Calculated properties

[RPBE//rev-vdW-DF2] the reaction Ru(CH3C(O)CHC(CH2)O)(acac)2* → Ru(acac)2* + CH3C(O)CHC(CH2)O* on Al/Ru-terminated RuAl(110), acac: acetylacetonate (remark: a much lower path may exist; the saddle is mainly another motion than the bond's breaking): E_TS − E_IS, with the adsorbed reactant as initial state = 1.51 eV
[DD-PBE0 on HSE06 geometries] rutile TiO2 [P42/mnm], Ag on Ti's site, charge 0, spin 1/2, about D2h symmetry, nucleus: O with 3 Ti at 1.95 to 1.97 Å, 4.54 Å from the atom with the most spin, mean of 2 alike (remark: this charge is never the stable one): isotropic part of the ¹⁷O hyperfine tensor = -5.18 MHz, uniaxial hyperfine constant b of the oxygen-17 nucleus (A∥ = a + 2b) = -1.74 MHz, quadrupolar coupling constant χ of oxygen-17 = 1.38 MHz, spin density integrated over the atom's Voronoi cell = 0.011 electrons
[RPBE//rev-vdW-DF2] SiI₂CH₃* fragmentation step giving CH₃* + SiI₂* on a Ti₅Si₃(0001) slab with an Si/Ti mixed termination (remark: not checked against measurements; the program warned about an electronic state): energy change of the surface reaction, each species adsorbed on its own = -0.40 eV
[harmonic transition-state theory on optB88-vdW//rev-vdW-DF2] SiH₂I₂* → SiH₂I* + I* elementary reaction on Si-terminated NbSi₂ ((101̄2) facet) with an I precoverage of 5.2 per nm², 1.53 nm² cell (remark: the same calculation in rev-vdW-DF2 missed its lab check on clean surfaces' barriers; the surface itself rearranges; an adsorbed state may be short-lived; a lower path, on which other bonds change too, may exist): log10 k_b (s⁻¹ per site, unit coverages) at 300 °C = -5.2